Calculations on the neutral point defect Te_Se (site 6 of 7) in Pt3ZrTeSe7 (space group P3m1) (supercell size: 36 atoms) with r2SCAN+D3(BJ) yield an average outward movement of the atoms coordinating the defect site of 0.064 Å and a largest displacement of a host atom of 0.072 Å.
With HSE, we obtain for the neutral point defect V_Ge in Cs2GeSe3 (space group C2/m) (supercell size: 36 atoms) an average outward movement of the atoms coordinating the defect site of -0.354 Å and a largest displacement of a host atom of 1.863 Å.
With r²SCAN, we obtain for a neutral Ni vacancy (10-fold site) in LaNi6Cu6 (space group C2/m) (26-atom cell) an average outward movement of the atoms coordinating the defect site of -0.018 Å and a largest displacement of a host atom of 0.112 Å.
With r²SCAN, we obtain for the neutral point defect V_Sb (site 1 of 2) in Y4Sb3S (space group Cmmm) (supercell size: 32 atoms) an average outward movement of the atoms coordinating the defect site of 0.099 Å and a largest displacement of a host atom of 0.130 Å.
Calculations on the neutral point defect Ge_S (site 1 of 2) in Ge4S2SeTe (space group R3m) (supercell size: 32 atoms) with r²SCAN yield an average outward movement of the atoms coordinating the defect site of -0.065 Å and a largest displacement of a host atom of 0.125 Å.
With r²SCAN, we obtain for the neutral point defect V_Pd in ZrPtPdIn (space group F-43m) (supercell size: 32 atoms) an average outward movement of the atoms coordinating the defect site of -0.040 Å and a largest displacement of a host atom of 0.055 Å.
With r²SCAN, we obtain for the neutral point defect S_Pd in VPdS2 (space group P-6m2) (supercell size: 36 atoms) an average outward movement of the atoms coordinating the defect site of 0.059 Å and a largest displacement of a host atom of 0.266 Å.
With r²SCAN, we obtain for the neutral point defect V_In in Mg2InN (space group R-3m) (supercell size: 28 atoms) an average outward movement of the atoms coordinating the defect site of -0.050 Å and a largest displacement of a host atom of 0.248 Å.
Calculations on a neutral Hg-on-P antisite in Cs4HgP2 (space group R-3m) (28-atom cell) with r²SCAN yield an average outward movement of the atoms coordinating the defect site of 0.187 Å and a largest displacement of a host atom of 0.471 Å.
With r²SCAN, we obtain for the neutral point defect Au_Nb in Nb2Pt9Au (space group P4/mmm) (supercell size: 24 atoms) an average outward movement of the atoms coordinating the defect site of 0.037 Å and a largest displacement of a host atom of 0.084 Å.
With r²SCAN, we obtain for the neutral point defect V_Au (site 2 of 3) in Ni3Au3InSn5 (space group P3m1) (supercell size: 36 atoms) an average outward movement of the atoms coordinating the defect site of -0.083 Å and a largest displacement of a host atom of 0.109 Å.
Calculations on the neutral point defect Ta_Rh in Ta4Rh3 (space group P6/mmm) (supercell size: 28 atoms) with r²SCAN yield an average outward movement of the atoms coordinating the defect site of 0.046 Å and a largest displacement of a host atom of 0.104 Å.